{"formula": "NbCl5* dissociation to NbCl4* + Cl* on the (10-12) face of Si-terminated NbSi2 carrying 6.5 CH3 per nm²", "case": "1.53 nm² of surface per periodic cell", "xc": "harmonic transition-state theory on RPBE//rev-vdW-DF2", "remark": "the surface itself rearranges; includes a transfer of charge that depends on the cell, and is probably overstated; the layer rearranges into a higher form than its reference, and a lower one may exist; may include a further rebuilding of the surface; getting through the layer probably has a higher barrier; may be too fast, as any rise to the separated fragments isn't counted", "log10 k_fwd (s⁻¹) at 200 °C": -23.8, "log10 k_fwd (s⁻¹) at 300 °C": -17.9, "log10 k_fwd (s⁻¹) at 400 °C": -13.8}
{"formula": "gaseous W(O)Me2", "case": "name: dimethyloxotungsten", "xc": "binary-encounter-Bethe (BEB) theory on G0W0 levels//ωB97X-D3(BJ)", "remark": "not checked against measurements; a ground state's spin is unsure", "k_ion (Maxwellian electrons, k_BT = 2 eV) [m³/s]": 4.8e-16, "k_ion (Maxwellian electrons, k_BT = 3 eV) [m³/s]": 3.5e-15, "k_ion (Maxwellian electrons, k_BT = 5 eV) [m³/s]": 2.1e-14, "k_ion (Maxwellian electrons, k_BT = 10 eV) [m³/s]": 1e-13}
{"formula": "S at the Cu(111)/W(110) coincidence interface", "case": "one solute atom per 1.11 nm², with W strained -0.3% and -2.3% to fit a 10:8 surface-cell match at 5.3° rotation", "xc": "PBEsol", "remark": "the same calculation in r2SCAN missed its lab check; an idealized interface, with no sites tried inside the W; the conductor would break within itself first", "ΔW_sep per solute atom (Rice-Wang), solute on the W fracture surface, negative for embrittlement [eV]": -3.09}
{"formula": "amorphous InGaZnO4 (a-InGaZnO4)", "case": "H atom (neighbours Zn at 1.71 Å (which has 3 O), Zn at 1.76 Å (3 O); nearest O at 2.82 and 2.90 Å) at an O vacancy holding one H (charge 0; as H on metal; the missing O was bonded to 1 Ga and 2 Zn; nearest metals Ga at 1.9 Å, Zn at 1.9 Å, Zn at 2.2 Å, Zn at 3.4 Å and Ga at 3.8 Å)", "xc": "r2SCAN", "remark": "a learned potential made the glass; it may ionize in a larger cell; this form is never the stable one in HSE06", "atomic s spin population ρ_s in the PAW sphere [electrons]": 0.025}